MgSiO₃ post-perovskite in No. 63, (110) surface, 10.3 Å thick by DFT (PBEsol) -> surface energy 1.53 J/m²
PdNi₄ in No. 12, (001) surface, 5.3 Å thick by SevenNet-l3i5 (machine-learned potential) -> surface energy 2.49 J/m²
Nb2MoGa2 in P4/mbm, (101) surface, 10.9 Å film by BEEF-vdW (remark: doubtful: it includes the strain energy of another functional's geometry) -> surface energy 2.28 J/m²
YRh2PdGa4 in R-3m, (11-20) surface, 10.5 Å film by HSE12s (remark: doubtful: it includes the strain energy of another functional's geometry) -> surface energy 1.38 J/m²
BeZnTe₂ in No. 33, (010) surface, 8.2 Å thick by DFT (PBEsol) -> surface energy 0.37 J/m²
Mg₂Ga in No. 194, (0001) surface, 21.6 Å thick by HSE12 (remark: doubtful: it includes the strain energy of another functional's geometry) -> surface energy 0.58 J/m²
Sr2AlGeP in P21/m, (010) surface, 8.5 Å film by DFT (PBEsol) -> surface energy 0.66 J/m²
TlInF₃ in No. 12, (110) surface, 16.7 Å thick by vdW-DF3-opt1 (remark: doubtful: it includes the strain energy of another functional's geometry) -> surface energy 0.32 J/m²
Y₂Al in No. 62, (010) surface, 10.1 Å thick by hybrid DFT (HSE06) (remark: doubtful: it includes the strain energy of another functional's geometry) -> surface energy 1.18 J/m²
KTlI₂ in No. 166, (112̄0) surface, 4.9 Å thick by DFT (PBEsol) -> surface energy 0.13 J/m²
Au₈Ag in No. 139, (110) surface, 12.2 Å thick by WC (remark: doubtful: it includes the strain energy of another functional's geometry) -> surface energy 1.17 J/m²
BiInO₃ in No. 33, (010) surface, 8.4 Å thick by r2SCAN+D3(BJ) -> surface energy 1.12 J/m²
GaAl4P2Sb3 in Cm, (010) surface, 8.3 Å film by hybrid DFT (HSE06) -> surface energy 0.64 J/m²
Mg₃AuZn₂ in No. 123, (110) surface, 7.0 Å thick by WC (remark: doubtful: it includes the strain energy of another functional's geometry) -> surface energy 1.01 J/m²
PtNi₃Al₄ in No. 139, (100) surface, 10.3 Å thick by PET-OMat-S (machine-learned potential) -> surface energy 1.40 J/m²
InSn in No. 141, (110) surface, 8.6 Å thick by DFT (LDA) (remark: doubtful: it includes the strain energy of another functional's geometry) -> surface energy 0.56 J/m²